According to r2SCAN+rVV10, Rb2S2Se (#36) has a formation energy per atom of -0.98 eV atom⁻¹.
According to r2SCAN, Zr2S3 (P-31c) has an unscreened free-electron (Drude) plasma energy of 2.85 eV, a smallest principal value of unscreened ħω_p of 1.48 eV, a ħω of the lowest plasmon of 19.68 eV, a plasmonic FOM (−Re ε/Im ε) at 633 nm of 0.25, a solar absorptance αs (opaque) of 59 % and a visible light transmittance of a 10 nm film of 72 %.
At the r2SCAN level, Bi2ClO4Tm (#123) shows an elastic shear modulus of 43.5 GPa, an elastic modulus (E) of 111 GPa, a Poisson's ratio ν of 0.27, a crystallographic density Dx of 8.68 g/cm³, an incompressibility K of 71.5 GPa and a universal anisotropy factor AU of 1.9.
According to r2SCAN shifted to the HSE06 gap, FH3KO4P (#14) has a threshold energy for direct absorption of 1 per micrometer of 8.52 eV, a calculated absorption onset relative to the band gap of 0.81 eV, a threshold energy for direct absorption of 10 per micrometer of 9.53 eV, a 589 nm absorption coefficient due to k-conserving transitions of 0.00 per μm and an ideal solar conversion efficiency of a 0.5 micron thick PV cell without phonon-assisted absorption of 0.0 %.
At the r2SCAN level, Rh5Sc6Ti (#65) shows a minimum scandium–rhodium bond distance d_min of 2.74 Å and a minimum scandium–titanium bond distance d_min of 2.86 Å.
At the r2SCAN level, Ba2Sr3 (R-3m) shows a d ln M/d ln V of -0.14 and an incompressibility K of 10.4 GPa.
At the r2SCAN+U level, K3Np2O7 (#2) shows a largest sphere-integrated spin magnetic moment of 1.66 Bohr magnetons.
At the r2SCAN level, NaO6ScSi2 pyroxene shows a mean Bader atomic volume of sodium of 8.2 Å^3, a mean Bader atomic volume of scandium of 8.3 Å^3, a mean Bader atomic volume of silicon of 2.8 Å^3 and a mean Bader atomic volume of oxygen of 15.3 Å^3.
At the r2SCAN level, O12PtSc6 (#148) shows an elastic constant C11 of 230 GPa, an elastic constant C12 of 162 GPa, an elastic constant C13 of 114 GPa, an elastic constant C33 of 292 GPa, an elastic constant C44 of 81.5 GPa and an elastic constant C14 of -33.4 GPa.
According to r2SCAN, GaIrNiTa (#119) has a minimum nickel–gallium bond distance d_min of 2.67 Å, a minimum tantalum–iridium bond distance d_min of 2.67 Å and a minimum tantalum–nickel bond distance d_min of 2.67 Å.
At the r2SCAN level, H6K2LiMn (#164) shows a NV (300 K) of 2.2e+21 cm⁻³, an energy separation to the next valence band of the same spin of 2.61 eV and an energy separation between the spin-up and spin-down valence-band maxima of 1.35 eV.
At the r2SCAN+rVV10 level, Bi2CuY (#129) shows a Drude plasma energy ħΩ_p of 5.21 eV, an RMS Fermi velocity of 9.85 ×10⁵ m/s, a product of resistivity and mean free path of 19.5 ×10⁻¹⁶ Ω m², a min. plasma freq. of 3.06 eV, a maximum plasma energy ħω_p of 6.00 eV and a ρλ along the most favorable axis of 15.5 ×10⁻¹⁶ Ω m².